Computed values

In$_{0.5}$Ga$_{0.5}$As(110) slab, initially bare, with Cl surface coverage of 8.2 atoms per square nanometre, reaction Cl(g) → Cl(surface), 1.46 nm² surface cell by r2SCAN+rVV10 (remark: this method missed its lab check on metals; a rebuilt layer, which a real surface needn't reach; the alloy is an ordered stand-in) -> mean reaction energy between zero coverage and this coverage -3.14 eV
transformation of HBr plus AlCl2(NH2)(H2O) into NH3 plus AlBrCl2(H2O) under aqueous conditions, 1 M undissociated species in pure water, implicit solvent only by LC-ωPBE-D3(BJ)/SMD//B3LYP-D4 (remark: checked against only a few measurements) -> change in Gibbs energy on reaction at 25 °C 10.4 kJ mol⁻¹
initially bare TiN(100), after 2.8 exchanges per nm² of N for 3 Cl, one impact of a neutral 25 eV Ar atom, incident along the normal, aimed at a point 0.1 Å from the highest Ti atom, on a line that passes 0.10 Å from Ti at the top and 0.09 Å from N 1.9 Å below the top, slab at 0 K by r2SCAN molecular dynamics (remark: not checked against measurements; one trajectory, not a mean) -> N$_{broken}$ (slab bonds, final) 0.00
Sb in bcc Mo at the Σ = 3 symmetric tilt boundary, GB plane (112), rotation axis [1-10], Mo substitutional site, 1.4 Å off the boundary plane, 1 solute/0.73 nm² by r2SCAN (remark: this method missed its lab check) -> E$_{seg}$ relative to a substitutional site in bulk Mo (negative if bound) -0.31 eV
the aqueous cleavage of the W-O bond of WO2(OH)-OWO2OH (a cluster model of WO3) by H3PO4, 6 further explicit waters, etchant at 1 mol/L, a path on which the metal first binds the new group by ωB97M-V/C-PCM//B3LYP-D4 (remark: this method missed its lab check; the vibrations don't confirm a saddle; the metal has fewer neighbors than in many solids, so may react far more easily than its film; the metal may hold too few waters; ωB97M-V's barriers on metals are below measured ones; forms with a further bridge, which can be much lower, were left out) -> ΔG‡(25 °C, largest rise from reactants or any earlier minimum) 65.1 kJ mol⁻¹, log10 k (Eyring, per bond, k in s⁻¹, 25 °C, 1 M etchant) 1.4
gas-phase reaction W(OH)3Cl2 + H2O → W(OH)4Cl + HCl by transition-state theory with Eckart tunneling on ωB97M-V//ωB97X-D3(BJ) (remark: this method missed its lab check on rates; a structure keeps a stray imaginary mode; strong spin-orbit coupling is left out) -> log₁₀[k$_∞$(100 °C)/(cm³ molec⁻¹ s⁻¹)] -15.6, log₁₀[k$_∞$(200 °C)/(cm³ molec⁻¹ s⁻¹)] -15.1, log₁₀[k$_∞$(300 °C)/(cm³ molec⁻¹ s⁻¹)] -14.8, log₁₀[k$_∞$(400 °C)/(cm³ molec⁻¹ s⁻¹)] -14.5
amorphous In-Ga-Zn oxide (In:Ga:Zn = 4:1:1), H atom (of a hydroxyl; nearest O at 1.019 and 1.58 Å; its O has Ga at 1.94 Å (which has 4 O), In at 2.20 Å (3 O), In at 2.32 Å (6 O)) at interstitial H (charge -1; as a hydroxyl; nearest metals Ga at 2.5 Å, Ga at 2.5 Å, In at 2.6 Å, In at 2.7 Å and In at 2.8 Å) by LAK on r2SCAN geometries (remark: such values missed their lab check, which had only other elements; a learned potential made the glass; the structure isn't a minimum in HSE06; metals trap two of the electrons, and in HSE06 such forms are almost never as stable as charge +1) -> electric quadrupole coupling constant C_Q of the ²H nucleus 0.151 MHz, EFG asymmetry parameter η 0.06
hydroxylated α-Al$_2$O$_3$(0001) surface with 15.3 bridging OH groups per nm², surface O atom (bonded to H, and to Ta of the adsorbate; donating an H bond to O; 1.1 Å above the adsorbate-free surface's top heavy atom) beside reacted TaBr5 (turned into Br5HOTa (with OH from the slab, with no bond to the surface)), areal coverage of 0.73 per square nanometer by HSE06 ΔSCF on r2SCAN+rVV10 geometries (remark: its lab check passed, but had no case like this; other products may be lower) -> O 1s core-level binding energy (CLBE, from the surface's pre-adsorption vacuum level, aligned to one measured peak) 535.29 eV, oxygen 1s core-electron binding energy shift (ΔCEBE) from the same level in the substrate 1.13 eV
hydroxylated (001) surface of monoclinic HfO$_2$ with 7.6 bridging OH groups per nm², Cl atom (bonded to Cl, and to Hf of the surface; accepting an H bond from O) of intact adsorbed Cl2, areal coverage of 0.95 per square nanometer by r2SCAN+rVV10 -> bond distance R(Cl–Cl) 2.07 Å, distance from adsorbate Cl to the bonded surface Hf atom 2.80 Å, H-bond distance as acceptor, measured to the H on the donor O 2.30 Å, height above the topmost non-hydrogen atom of the adsorbate-free surface 1.4 Å
rock-salt CaO with 1 Zn for Ca in 16 formula units, stress-free by HSE06 on r2SCAN+rVV10 geometries (remark: not checked against measurements) -> total energy referenced to 0.937 NaCl-type CaO plus 0.063 wurtzite-type ZnO 49.9 meV per formula unit
cubic diamond (carbon), pair made of boron at a substitutional site and sulfur at a substitutional site ($\mathrm{B_{C}}$–$\mathrm{S_{C}}$), charge +1, atom: C with 3 C at 1.53 to 1.54 Å and 1 S at 1.70 Å, 1.7 Å from the defect by r2SCAN ΔSCF (remark: such values missed their lab check; one k-point can split like atoms by about 0.3 eV) -> C 1s core-level binding energy shift from the defect-free crystal 1.81 eV, initial-state C 1s binding-energy shift with respect to the pristine crystal 1.95 eV, final-state term of the C 1s CLS (referenced to the defect-free bulk) -0.14 eV
amorphous gallium zinc oxide with an atomic Ga:Zn ratio of 5:1, O atom (bonded to 2 Ga at 1.80 to 1.82 Å), defect-free quenched configuration #8 by r2SCAN with semicore states (remark: such values missed their lab check; a learned potential made the glass) -> ¹⁷O quadrupole coupling C_Q (eQV_zz/h) 5.42 MHz
amorphous indium gallium oxide with an atomic In:Ga ratio of 2:1, O atom (bonded to 4 In; 3.66 Å from the defect) at interstitial H (charge -1; as a hydroxyl; nearest metals Ga at 2.5 Å, In at 2.7 Å, In at 2.8 Å, In at 3.0 Å and In at 3.1 Å) by r2SCAN (remark: not checked against measurements; a learned potential made the glass; it may ionize in a larger cell; metals trap two of the electrons, and in HSE06 such forms are almost never as stable as charge +1; includes a lasting rearrangement of the glass; without the cell's charged background, about 0.2 eV higher per unit of positive charge; with the core hole its sign may differ) -> ΔE$_B$(O 1s, initial state) with respect to the pristine-film O average 0.38 eV, defect-induced initial-state shift in the O 1s binding energy of the same atom -0.02 eV
amorphous Sc$_2$O$_3$ network, one Ne atom, at one cell's bottleneck, in a ring of 3 Sc and 3 O atoms, centred 1.8 Å from the nearest atom of the undisturbed glass, closest contact Ne to O 2.15 Å, at the transition state by r2SCAN+rVV10 (remark: a learned potential made the glass) -> Bader charge on Ne -0.07 e, maximum atomic displacement of the glass 0.42 Å, strain energy E$_{strain}$ of the host glass 1.09 eV
rupture of the silicon–oxygen bond of the low-k organosilicate model compound Si(CH$_3$)(OH)$_2$-OSiH$_3$ by the OH⁻ anion in an aqueous medium, with 1 more explicit water and 1 M etchant, adduct-forming associative path by r2SCAN-D4/SMD//B3LYP-D4 (remark: this method missed its lab check; with so few waters the barrier may be far off) -> ΔG‡(25 °C, largest rise from reactants or any earlier minimum) 54.4 kJ mol⁻¹, log10 k (Eyring, per bond, k in s⁻¹, 25 °C, 1 M etchant) 3.3
reaction CoCp(CO)2* → CoCp(CO)* + CO* on Si-terminated CoSi2(111) precovered with 5.4 CH3 per nm², surface cell area 1.49 nm² by harmonic transition-state theory on RPBE//rev-vdW-DF2 (remark: the surface itself rearranges; may be too fast, as any rise to the separated fragments isn't counted; the reactant is unbound in this method, so this means little) -> log10 of the forward rate coefficient in s⁻¹ at 200 °C 11.4, log10 of the forward rate coefficient in s⁻¹ at 300 °C 11.7, log10 of the forward rate coefficient in s⁻¹ at 400 °C 11.9
alpha-cristobalite SiO$_2$ (101) surface carrying 4.9 × 10¹⁴ single silanols/cm², band of the symmetric C-H stretch of CH2 bonded to C and N (mixed with the symmetric C-H stretch of CH3 bonded to N; the lower in wavenumber of 2 such; one mode per cell) at the reacting site after the step O-H* + Hf(NEtMe)4 → O-Hf(NEtMe)3* + HNEtMe, cell area 1.6 nm² by r2SCAN+rVV10 (remark: not checked against measurements; the product may have lower forms) -> absolute IR intensity A per cell (E-field perpendicular to the surface) 16 km/mol
(110) MgF$_2$ surface, ligand transfer F* + SnCl4 → Cl* + SnFCl3, which hands Cl to a top Mg atom (originally bonded to 5 F), 1.58 nm² surface cell by rev-vdW-DF2//r2SCAN+rVV10 (remark: r2SCAN+rVV10 missed its lab check on barriers; a higher saddle may lie on the way; a lower path may exist; the product has a lower form; the saddle may be that of another motion) -> overall activation energy with desorption included, taken as the largest climb from any state to a later one 2.46 eV
one Ca atom on free-standing single-layer 1H-MoS$_2$ with a lone substitutional Nb on one Mo position by HSE06+rVV10 on r2SCAN+rVV10 geometries (remark: the same calculation in r2SCAN+rVV10 missed its lab check) -> E$_b$ at the lowest-energy site, relative to the free atom (positive = bound) 3.51 eV, E$_{TS}$ − E$_{free}$ atom for penetration through the sheet 4.11 eV, energy of the most strongly bound site measured from the adatom state on the pristine sheet -1.96 eV, energy difference between the penetration transition state and an adatom on the pristine sheet, positive if the transition state is higher 5.65 eV
germanium vacancy close to the Ge(001)/Al$_2$O$_3$ interface, in Ge, 4.7 Å from interface 1 (upper Ge(001) face in contact with Al$_2$O$_3$), site coordinated by 4 Ge by r2SCAN (remark: one site in one model; shallow levels aren't counted) -> stable charge state throughout the Ge band gap -2 e
MgZn7Se8 (space group F-43m), As on Zn's site, an ordered alloy, on the 4b site with 4 Se neighbours at a mean 2.47 Å by r2SCAN with HSE06 band edges (remark: such peaks were too low in GaN) -> peak emission energy E$_{em}$ for hole capture at charge 0 (if radiative) 0.98 eV
polar orthorhombic (Pca21) ZrO$_2$ with Zn on 3.12% of the cation sites and Mo on 3.12% of the cation sites, stress-free, single Zr$_{30}$ZnMoO$_{64}$ special quasirandom structure, collective polarization reversal through the Pbcm intermediate with oxygen crossing the cation planes by LDA (remark: not checked against measurements) -> transition-state energy for polarization switching, relative to the initial polar state 124.3 meV per formula unit, end-point energy difference of the switching path (final minus initial) at fixed dopant arrangement -0.7 meV per formula unit, spontaneous polarization P$_s$ (half the switched charge along c) 67.3 μC/cm2
tetragonal STO (space group I4/mcm), ruthenium-on-titanium substitution ($\mathrm{Ru_{Ti}}$), +2 charge state, S = 1, near-C1 symmetry by PBEsol on HSE06 geometries (remark: some of the distortion may be the host's own) -> N↑ − N↓ summed over all O atoms 0.81 electrons, N↑ − N↓ summed over all Ru atoms 1.11 electrons, N↑ − N↓ summed over all Sr atoms 0.03 electrons, N↑ − N↓ summed over all Ti atoms 0.05 electrons
Ni solute at the CSL-matched Cu(111)‖Ti(0001) interface, 1 solute per 0.66 nm², 4:3 surface unit cell match, twist angle 30°, Ti strain -0.6% and -0.6% by PBEsol (remark: not checked against measurements; an idealized interface, with no sites tried inside the Ti) -> ΔE$_{seg}$ for the most stable segregation site, bulk Cu substitutional reference (negative = attractive) -0.29 eV